Simulation summary

Q: What does DFT-r2SCAN give for tetragonal BiAu3Pd4 in #139?
A: The ħω_p is 5.06 eV, the √⟨v_F²⟩ is 6.72 ×10⁵ m/s, the electrical resistivity times electron MFP is 13.4 ×10⁻¹⁶ Ω m², the ωp,min is 4.28 eV, the maximum Drude plasma frequency is 5.41 eV and the resistivity × MFP along the best axis is 11.8 ×10⁻¹⁶ Ω m².

Task: estimate the DFT-r2SCAN result for rhombohedral AgRh4Hf3 in #166.
Answer: ħω_p 3.99 eV, √⟨v_F²⟩ 3.85 ×10⁵ m/s, electrical resistivity times electron MFP 13.4 ×10⁻¹⁶ Ω m², ωp,min 3.63 eV, maximum Drude plasma frequency 4.16 eV and resistivity × MFP along the best axis 12.6 ×10⁻¹⁶ Ω m²

Task: estimate the DFT-r2SCAN result for orthorhombic RhNiCoTi in #47.
Answer: ħω_p 4.31 eV, √⟨v_F²⟩ 4.22 ×10⁵ m/s, electrical resistivity times electron MFP 12.0 ×10⁻¹⁶ Ω m², ωp,min 4.02 eV, maximum Drude plasma frequency 4.50 eV and resistivity × MFP along the best axis 11.3 ×10⁻¹⁶ Ω m²

Task: estimate the DFT-r2SCAN result for orthorhombic Al2GaRh in #63.
Answer: ħω_p 4.67 eV, √⟨v_F²⟩ 6.79 ×10⁵ m/s, electrical resistivity times electron MFP 16.3 ×10⁻¹⁶ Ω m², ωp,min 3.86 eV, maximum Drude plasma frequency 5.34 eV and resistivity × MFP along the best axis 13.5 ×10⁻¹⁶ Ω m²